We ran LAK on r2SCAN geometries on an O atom (bonded to 2 In and 2 Ga; to 2 In and 1 Ga without the defect; 3.98 Å from the defect) at interstitial H (charge -1; as a hydroxyl; nearest metals Ga at 2.4 Å, Zn at 2.6 Å, In at 2.8 Å, Ga at 3.1 Å and Zn at 3.3 Å) in amorphous InGaZnO4 (remark: such values missed their lab check; a learned potential made the glass; metals trap two of the electrons, and in HSE06 such forms are almost never as stable as charge +1; includes a lasting rearrangement of the glass) and found that its ¹⁷O quadrupole coupling constant (C_Q) is 2.96 MHz.